## Ti5AlGeSi8 (space group Amm2)
r2SCAN results
ρ: 4.31 g cm⁻³
energy above the convex hull of competing phases: 22 meV per atom
atomization energy per atom: 5.08 eV/atom
D(EF): 0.26 per eV per atom

## BaTiSb2 (space group I-42d)
HSE06+D3 results
E_form: -0.50 eV/atom

## VWSb (space group P4/nmm)
r2SCAN results
magnetic moment per atom: 0.00 μB per atom

## Be2NiAl2GeO8 (space group P21/m)
r²SCAN+U results
incompressibility: 221 GPa

## Sc9Al (space group Amm2)
r2SCAN results
incompressibility: 58 GPa

## CuHfF7 (space group P21)
r²SCAN+rVV10 results
incompressibility: 70 GPa

## AcNi2As2 (space group Imm2), (201) surface, no spin
r2SCAN results
E_surf: 0.95 J/m^2

## NaSmS2 (space group R-3m)
r²SCAN+rVV10 results
volume: 23.3 A^3/atom

## CrMoO4 (space group C2/m)
r²SCAN+U results
E_form: -2.11 eV/atom

## ScSbO3 (space group R3m), nitrogen at the oxygen position (N_O)
the study of a defect (r²SCAN, against HSE06's band edges, with one trapped carrier's self-interaction removed) results
defect formation energy for a midgap Fermi level, minimized over the allowed atomic chemical potentials: 3.16 eV

## (10-1)-oriented Hf3SnO8 surface (space group P2)
r2SCAN results
E_surf: 2.16 J/m^2

## CuNbO3 (space group C2/m)
r2SCAN results
calculated bandgap: 1.52 eV
expt.: CuNbO3 (phase not stated): band gap 2.0 eV (approximate)